SiGe [Pmc2_1, orthorhombic], neutral germanium-on-silicon antisite (next to 3 Ge and 1 Si), 24-atom cell, Ge-rich; GGA-PBE; defect formation energy: 0.04 eV
cubic Laves phase Au2Bi, neutral bismuth-on-gold antisite, 24-atom cell, Bi-rich; optB88-vdW (remark: doubtful: it includes the strain energy of another functional's geometry); defect formation energy: 2.04 eV